Relaxed structures from a DFT study of interstitial H near the interface of GeO2 on Ge(001)

They can include metastable forms and reference structures, such as a clean host or a free molecule. Learned potentials proposed many of the starting structures, and made any amorphous part.

A periodic cell (Ge124H7O63, charge +1), relaxed in HSE06:
194
Lattice="11.3532 0 0 0 11.3532 0 0.4811 -0.3806 28.5721" pbc="T T T"
H 4.235 9.338 0.025
O 5.38 4.759 0.4
O 5.761 0.607 0.638
O 8.626 8.444 0.714
O 3.157 2.885 0.797
H 11.111 5.434 0.942
Ge 7.363 7.353 1.318
Ge 2.005 7.457 1.322
Ge 9.846 9.612 1.306
Ge 7.175 1.391 1.385
Ge 1.962 1.702 1.396
Ge 10.174 4.386 1.534
Ge 3.787 9.23 1.471
Ge 4.293 4.007 1.581
Ge 0.178 2.772 2.747
Ge 2.947 5.658 2.74
Ge 0.164 8.423 2.666
Ge 2.988 11.224 2.697
Ge 8.621 11.244 2.67
Ge 8.552 5.662 2.767
Ge 5.692 8.425 2.771
Ge 5.857 2.757 2.917
Ge 10.065 1.313 4.101
Ge 10.074 7.043 4.138
Ge 1.489 9.905 4.149
Ge 7.173 9.877 4.136
Ge 4.428 1.231 4.197
Ge 1.54 4.225 4.178
Ge 4.405 6.951 4.233
Ge 7.223 4.234 4.258
Ge 2.983 2.74 5.539
Ge 2.951 8.45 5.549
Ge 8.636 8.465 5.537
Ge 11.439 -0.074 5.594
Ge 8.687 2.761 5.564
Ge 0.109 5.608 5.597
Ge 5.791 5.582 5.689
Ge 5.827 11.241 5.655
Ge 1.542 1.348 6.974
Ge 7.26 1.345 7.011
Ge 4.371 4.127 7.042
Ge 10.08 4.165 7.019
Ge 1.548 7.023 6.999
Ge 7.247 7.045 7.002
Ge 4.379 9.82 7.022
Ge 10.031 9.855 7.018
Ge 2.958 -0.08 8.39
Ge 0.151 2.749 8.43
Ge 5.821 2.729 8.438
Ge 2.955 5.583 8.434
Ge 8.646 5.601 8.4
Ge 5.817 8.421 8.441
Ge 11.471 8.424 8.417
Ge 8.643 -0.078 8.457
Ge 4.375 1.312 9.834
Ge 7.24 4.186 9.822
Ge 10.055 6.995 9.847
Ge 1.563 9.839 9.813
Ge 10.095 1.328 9.861
Ge 1.554 4.153 9.875
Ge 4.407 6.989 9.853
Ge 7.216 9.848 9.877
Ge 8.676 2.793 11.231
Ge 2.993 8.441 11.243
Ge 5.753 -0.107 11.271
Ge 11.522 -0.119 11.253
Ge 2.995 2.729 11.288
Ge 5.811 5.552 11.271
Ge 11.47 5.574 11.265
Ge 8.643 8.411 11.282
Ge 7.182 1.395 12.564
Ge 1.572 7.005 12.623
Ge 1.604 1.257 12.698
Ge 4.402 4.154 12.73
Ge 10.082 4.16 12.725
Ge 7.206 6.978 12.696
Ge 10.113 9.82 12.674
Ge 4.361 9.836 12.754
Ge 8.608 -0.028 13.883
Ge 5.829 2.715 14.134
Ge 11.552 2.683 14.068
Ge 2.943 5.6 14.081
Ge 8.648 5.601 14.129
Ge 5.761 8.368 14.134
Ge 11.574 8.388 14.104
Ge 2.969 -0.119 14.26
Ge 7.297 9.86 15.303
Ge 10.052 1.249 15.369
Ge 1.61 4.105 15.49
Ge 7.245 4.156 15.546
Ge 10.161 6.962 15.517
Ge 4.495 1.259 15.646
Ge 4.259 7.014 15.612
Ge 1.55 9.761 15.717
Ge 9.159 8.935 16.546
Ge 10.882 10.753 16.706
Ge 8.94 2.89 16.781
Ge 3.316 3.022 16.933
Ge 11.329 5.272 16.858
Ge 5.623 5.437 16.863
Ge 6.011 11.126 16.895
O 10.071 4.119 17.309
Ge 2.957 8.393 17.29
O 4.481 4.237 17.512
H 6.904 0.632 17.791
O 6.394 6.395 18.149
H 0.58 5.678 18.182
O 8.437 8.773 18.165
O 10.838 0.101 18.348
O 8.474 2.165 18.334
O 2.538 2.435 18.414
Ge 4.732 9.693 18.406
O 2.11 7.427 18.593
O 4.019 11.016 19.335
O 10.705 7.462 19.378
O 6.797 3.915 19.603
O 5.555 8.697 19.628
Ge 6.384 7.166 19.713
Ge 9.213 8.355 19.662
Ge 8.287 3.012 19.835
Ge 0.981 7.966 19.824
O 1.121 9.699 19.764
Ge 11.084 10.749 19.91
Ge 2.648 2.875 20.095
O 9.69 3.967 20.216
O 3.903 4.054 20.323
O 7.98 7.405 20.425
O 9.716 9.811 20.497
O 1.18 3.685 20.553
Ge 5.542 4.393 20.737
O 5.617 6.123 20.901
Ge 4.04 0.157 20.986
O 11.5 0.686 20.97
O 2.899 1.463 21.089
O 8.062 1.897 21.16
Ge 11 3.831 21.349
O 5.634 0.673 21.461
O 1.267 7.513 21.493
O 3.661 10.144 22.002
Ge 6.624 1.921 22.144
O 5.945 3.531 22.21
O 10.957 5.324 22.218
O 10.693 2.677 22.614
Ge 11.254 1.034 22.652
Ge 0.509 6.656 22.812
O 5.892 8.418 22.995
O 10.107 -0.095 23.262
Ge 4.524 9.475 23.346
O 3.416 2.845 23.545
O 1.302 0.964 23.7
O 7.037 1.544 23.784
O 10.57 7.44 23.753
H 3.905 3.594 23.898
O 1.804 6.22 23.904
O 7.795 6.364 23.913
O 4.74 6.086 24.067
Ge 6.206 7.089 24.096
O 3.338 8.578 24.254
O 5.092 10.792 24.341
Ge 2.143 2.229 24.549
Ge 3.25 6.881 24.63
Ge 6.626 0.146 24.721
Ge 9.342 6.688 24.742
O 7.951 10.361 24.701
Ge 9.575 -0.314 24.911
O 1.056 3.56 24.88
O 9.958 5.159 25.403
O 10.513 9.76 25.607
H 9.584 0.964 25.723
O 6.084 7.731 25.735
O 2.879 1.554 25.978
Ge 11.343 4.239 26.044
O 8.882 7.617 26.168
O 6.508 0.741 26.363
O 3.139 6.603 26.355
O 1.764 10.245 26.416
H 8.698 4.577 26.628
O 10.526 2.893 26.832
O 0.567 7.764 26.918
Ge 7.345 8.006 26.893
Ge 11.628 9.478 26.887
Ge 2.721 0.192 27.039
O 0.902 5.101 27.253
O 8.25 4.254 27.44
Ge 6.298 4.955 27.363
O 4.258 10.812 27.43
Ge 1.777 6.625 27.485
Ge 5.982 -0.357 27.602
O 7.023 9.558 27.588
Ge 9.467 3.101 28.228
O 7.088 6.744 28.179
O 1.828 0.704 28.445
O 10.978 10.001 28.424
O 8.541 1.66 28.546

A periodic cell (Ge124H7O63, charge +1), relaxed in HSE06:
194
Lattice="11.3532 0 0 0 11.3532 0 0.4811 -0.3806 28.5721" pbc="T T T"
O 8.234 1.873 0.035
H 4.271 9.255 0.005
O 4.633 5.078 0.05
O 7.294 4.442 0.175
O 5.821 0.469 0.648
O 8.651 8.47 0.701
O 3.135 2.834 0.813
H 11.241 5.345 0.937
Ge 1.99 7.405 1.289
Ge 9.884 9.625 1.321
Ge 7.215 1.307 1.38
Ge 1.944 1.642 1.377
Ge 7.477 7.354 1.398
Ge 3.792 9.17 1.443
Ge 4.199 4.077 1.481
Ge 10.28 4.343 1.564
Ge 5.893 2.835 2.744
Ge 0.197 8.418 2.664
Ge 3.019 11.19 2.662
Ge 8.635 11.209 2.718
Ge 0.212 2.717 2.787
Ge 2.905 5.643 2.778
Ge 8.686 5.662 2.81
Ge 5.701 8.394 2.764
Ge 4.468 1.294 4.094
Ge 10.077 1.287 4.131
Ge 1.526 9.899 4.141
Ge 1.541 4.193 4.219
Ge 7.25 4.232 4.203
Ge 4.412 6.926 4.233
Ge 10.134 7.07 4.186
Ge 7.182 9.842 4.155
Ge 3.022 2.727 5.532
Ge 2.974 8.444 5.549
Ge 8.687 2.756 5.553
Ge 0.132 5.601 5.63
Ge 8.654 8.458 5.567
Ge 0.117 11.261 5.602
Ge 5.829 11.277 5.603
Ge 5.82 5.561 5.669
Ge 1.571 1.341 6.97
Ge 7.27 1.338 7.002
Ge 4.402 4.116 7.038
Ge 10.078 4.161 7.022
Ge 1.581 7.018 7.013
Ge 7.26 7.027 7.005
Ge 4.397 9.843 6.997
Ge 10.056 9.851 7.032
Ge 2.974 -0.085 8.394
Ge 0.169 2.746 8.42
Ge 5.842 2.721 8.443
Ge 2.987 5.576 8.435
Ge 8.656 5.594 8.414
Ge 5.832 8.432 8.422
Ge 11.493 8.415 8.427
Ge 8.661 -0.076 8.456
Ge 4.389 1.309 9.837
Ge 7.253 4.179 9.833
Ge 4.429 6.996 9.849
Ge 1.579 9.837 9.822
Ge 10.114 1.33 9.859
Ge 1.571 4.153 9.871
Ge 10.071 6.99 9.853
Ge 7.232 9.847 9.871
Ge 8.698 2.793 11.236
Ge 3.009 8.436 11.248
Ge 5.769 -0.11 11.271
Ge 11.534 -0.119 11.258
Ge 3.006 2.73 11.289
Ge 5.826 5.557 11.274
Ge 11.49 5.573 11.271
Ge 8.658 8.411 11.282
Ge 7.2 1.395 12.562
Ge 1.587 7.005 12.636
Ge 1.613 1.262 12.702
Ge 4.412 4.158 12.732
Ge 10.1 4.163 12.733
Ge 7.223 6.98 12.7
Ge 10.122 9.82 12.68
Ge 4.376 9.834 12.755
Ge 8.615 -0.03 13.89
Ge 5.849 2.719 14.129
Ge 11.562 2.687 14.081
Ge 2.957 5.599 14.097
Ge 8.666 5.607 14.136
Ge 5.777 8.37 14.138
Ge 11.583 8.391 14.115
Ge 2.981 -0.117 14.253
Ge 7.305 9.861 15.317
Ge 10.05 1.254 15.375
Ge 1.619 4.106 15.509
Ge 7.254 4.167 15.549
Ge 10.172 6.966 15.536
Ge 4.517 1.254 15.63
Ge 4.276 7.024 15.62
Ge 1.555 9.78 15.719
Ge 9.17 8.944 16.561
Ge 10.887 10.772 16.72
Ge 8.933 2.89 16.794
Ge 3.345 3.008 16.918
Ge 11.332 5.269 16.879
Ge 5.636 5.446 16.878
Ge 6.013 11.124 16.912
O 10.081 4.104 17.318
Ge 2.963 8.411 17.277
O 4.497 4.231 17.502
H 6.906 0.638 17.798
H 0.571 5.669 18.21
O 6.402 6.364 18.198
O 8.432 8.799 18.176
O 8.428 2.175 18.344
O 10.815 0.15 18.351
O 2.638 2.366 18.414
Ge 4.721 9.699 18.427
O 2.103 7.442 18.563
O 10.705 7.501 19.362
O 3.988 11.005 19.372
O 5.528 8.68 19.644
O 6.739 3.881 19.653
Ge 6.391 7.168 19.746
Ge 9.217 8.39 19.672
O 1.12 9.74 19.682
Ge 0.986 8.007 19.792
Ge 8.253 3.012 19.851
Ge 11.091 10.787 19.905
Ge 2.668 2.907 20.064
O 9.656 3.965 20.196
O 3.836 4.181 20.295
O 1.137 3.643 20.402
O 7.986 7.442 20.443
O 9.729 9.848 20.503
Ge 5.484 4.402 20.762
Ge 4.045 0.164 21.014
O 11.547 0.698 20.982
O 5.667 6.122 20.967
O 3.047 1.588 21.156
O 8.048 1.939 21.217
Ge 11.013 3.873 21.28
O 5.674 0.575 21.493
O 1.297 7.607 21.465
O 10.977 5.436 21.997
O 3.597 10.195 22.06
Ge 6.588 1.893 22.156
O 5.738 3.429 22.21
O 10.793 2.758 22.596
Ge 11.323 1.101 22.659
Ge 0.452 6.746 22.735
O 5.851 8.463 23.005
O 10.159 0.011 23.314
Ge 4.465 9.485 23.383
O 10.451 7.598 23.519
O 1.431 1.023 23.611
H 3.81 3.299 23.616
O 6.945 1.573 23.823
O 7.74 6.388 23.776
O 2.936 3.539 23.942
O 1.677 6.265 23.883
O 4.675 6.081 23.963
Ge 6.141 7.066 24.019
O 3.303 8.546 24.272
O 5.076 10.766 24.406
Ge 9.308 6.743 24.545
Ge 3.179 6.826 24.577
Ge 6.615 0.138 24.739
Ge 2.014 2.273 24.688
O 7.973 10.399 24.661
Ge 9.584 -0.256 24.94
O 10.206 5.289 24.887
O 0.577 2.981 25.355
O 6.057 7.543 25.726
O 10.469 9.789 25.657
H 9.55 1.002 25.784
O 3.017 1.473 25.877
Ge 11.053 4.302 26.041
O 8.874 7.522 26.08
H 6.597 4.755 26.295
O 3.065 6.526 26.298
O 6.526 0.687 26.401
O 1.757 10.264 26.378
O 9.707 3.47 26.797
Ge 7.347 7.919 26.808
O 0.551 7.782 26.919
Ge 11.635 9.497 26.894
Ge 2.752 0.182 27.008
O 0.743 5.103 27.19
Ge 1.714 6.57 27.434
O 7.003 9.45 27.521
O 4.257 10.771 27.472
Ge 5.989 10.912 27.605
Ge 6.612 4.916 27.793
O 7.171 6.658 28.173
O 1.828 0.739 28.379
Ge 9.284 3.147 28.451
O 11.037 10.016 28.454

A periodic cell (Ge124H7O63, charge -1), relaxed in HSE06:
194
Lattice="11.3532 0 0 0 11.3532 0 0.4811 -0.3806 28.5721" pbc="T T T"
H 4.068 9.427 0.117
O 10.76 10.431 0.052
O 4.763 4.993 0.157
O 5.807 0.407 0.573
O 8.835 8.477 0.795
O 3.144 2.823 0.924
H 11.143 5.318 0.946
Ge 7.48 7.285 0.977
Ge 7.158 1.29 1.34
Ge 1.992 7.463 1.357
Ge 9.949 9.657 1.433
Ge 1.937 1.642 1.459
Ge 4.23 4.069 1.559
Ge 10.137 4.379 1.616
Ge 3.831 9.183 1.593
Ge 5.835 8.285 2.707
Ge 8.607 11.236 2.739
Ge 0.153 2.758 2.784
Ge 5.898 2.806 2.812
Ge 2.921 5.671 2.808
Ge 8.556 5.79 2.788
Ge 0.209 8.431 2.783
Ge 3.002 11.193 2.765
Ge 4.458 1.297 4.165
Ge 10.05 1.315 4.154
Ge 1.522 4.215 4.218
Ge 7.282 4.254 4.224
Ge 4.429 6.993 4.244
Ge 10.1 7.032 4.214
Ge 7.135 9.836 4.151
Ge 1.523 9.905 4.245
Ge 5.841 -0.075 5.644
Ge 11.43 -0.074 5.643
Ge 3 2.756 5.556
Ge 8.674 2.771 5.596
Ge 2.981 8.446 5.611
Ge 8.642 8.477 5.566
Ge 0.129 5.614 5.66
Ge 5.799 5.564 5.668
Ge 1.552 1.359 6.993
Ge 7.26 1.353 7.043
Ge 7.245 7.038 7.005
Ge 4.401 9.856 7.039
Ge 4.386 4.141 7.062
Ge 10.076 4.173 7.052
Ge 1.57 7.025 7.054
Ge 10.024 9.856 7.063
Ge 2.963 -0.068 8.416
Ge 8.643 5.614 8.428
Ge 8.643 -0.067 8.494
Ge 5.823 2.741 8.466
Ge 0.158 2.759 8.455
Ge 2.978 5.588 8.473
Ge 5.829 8.435 8.451
Ge 11.474 8.429 8.453
Ge 1.566 9.853 9.84
Ge 4.376 1.326 9.863
Ge 10.101 1.341 9.889
Ge 1.561 4.164 9.904
Ge 7.239 4.199 9.851
Ge 4.42 7.009 9.88
Ge 10.053 7.005 9.878
Ge 7.22 9.853 9.906
Ge 5.756 -0.095 11.296
Ge 11.524 -0.108 11.283
Ge 2.993 2.739 11.32
Ge 8.681 2.811 11.256
Ge 5.82 5.572 11.303
Ge 11.475 5.587 11.294
Ge 8.643 8.42 11.315
Ge 2.997 8.455 11.268
Ge 7.187 1.412 12.588
Ge 1.6 1.27 12.731
Ge 1.572 7.026 12.652
Ge 7.213 6.988 12.735
Ge 10.11 9.832 12.702
Ge 4.402 4.171 12.752
Ge 10.084 4.178 12.756
Ge 4.363 9.849 12.778
Ge 8.611 -0.011 13.912
Ge 11.544 2.698 14.1
Ge 2.946 5.62 14.105
Ge 11.563 8.4 14.138
Ge 5.834 2.736 14.155
Ge 8.658 5.617 14.172
Ge 5.767 8.385 14.16
Ge 2.967 -0.111 14.281
Ge 7.3 9.878 15.331
Ge 10.042 1.268 15.408
Ge 1.603 4.13 15.508
Ge 7.244 4.177 15.581
Ge 4.263 7.035 15.636
Ge 10.159 6.981 15.575
Ge 4.499 1.27 15.651
Ge 1.537 9.78 15.738
Ge 9.162 8.972 16.589
Ge 8.916 2.895 16.829
Ge 10.889 10.789 16.752
Ge 5.994 -0.221 16.917
Ge 3.321 3.038 16.914
Ge 11.321 5.272 16.904
Ge 5.63 5.468 16.9
O 10.062 4.116 17.344
Ge 2.923 8.388 17.291
O 4.494 4.239 17.504
H 6.87 0.629 17.837
H 0.566 5.632 18.244
O 6.382 6.388 18.228
O 8.421 8.854 18.206
O 10.856 0.152 18.393
O 8.44 2.176 18.388
O 2.551 2.461 18.405
Ge 4.672 9.711 18.4
O 2.083 7.377 18.564
O 3.949 11.063 19.29
O 10.658 7.476 19.362
O 5.485 8.71 19.625
O 1.132 9.656 19.643
O 6.743 3.893 19.662
Ge 9.206 8.419 19.694
Ge 6.36 7.211 19.771
Ge 0.956 7.931 19.795
Ge 8.251 3.02 19.892
Ge 11.162 10.759 19.93
Ge 2.65 2.987 20.057
O 9.652 3.975 20.253
O 3.832 4.252 20.256
O 1.129 3.698 20.482
O 7.955 7.5 20.464
O 9.774 9.854 20.53
Ge 5.478 4.416 20.762
Ge 4.021 0.216 20.938
O 0.392 0.62 20.997
O 5.678 6.13 20.984
O 3.082 1.669 21.11
O 8.033 1.951 21.255
O 5.669 0.609 21.368
Ge 10.989 3.83 21.363
O 1.23 7.513 21.464
O 3.492 10.256 21.942
Ge 6.549 1.881 22.164
O 5.708 3.428 22.198
O 10.951 5.332 22.195
O 10.731 2.593 22.554
O 5.683 8.44 22.59
Ge 11.533 1.048 22.677
Ge 0.45 6.697 22.815
Ge 4.414 9.496 23.21
O 10.589 -0.2 23.392
O 1.673 1.186 23.553
H 4.133 3.302 23.616
O 10.477 7.532 23.644
O 7.731 6.456 23.675
O 6.848 1.565 23.835
Ge 6.159 7.24 23.797
O 1.74 6.262 23.898
O 3.283 3.596 23.957
O 4.738 6.203 24.003
O 5.083 10.809 24.142
O 3.258 8.608 24.157
O 8.093 10.447 24.285
Ge 6.651 0.007 24.622
Ge 9.241 6.71 24.615
Ge 3.221 6.908 24.59
Ge 2.211 2.432 24.662
Ge 9.63 -0.234 24.859
O 0.801 3.364 25.021
O 9.988 5.2 25.078
O 6.203 8.324 25.175
H 9.498 1.135 25.495
O 10.247 9.916 25.947
O 3.026 1.624 25.977
Ge 11.146 4.32 26.05
O 8.744 7.524 26.088
O 6.667 0.341 26.331
H 6.037 3.609 26.317
O 3.089 6.67 26.315
O 1.607 10.489 26.295
Ge 7.072 7.767 26.592
O 6.308 6.217 26.789
O 10.217 3.084 26.863
O 0.603 7.915 26.863
Ge 2.739 0.247 27.009
Ge 11.604 9.613 26.976
O 0.769 5.221 27.183
O 4.232 10.741 27.31
Ge 6.399 4.585 27.416
Ge 1.725 6.694 27.454
Ge 5.962 10.702 27.579
O 6.744 9.112 27.67
O 7.979 4.304 28.115
O 1.885 0.737 28.44
Ge 9.298 3.162 28.359
O 8.571 1.568 28.555
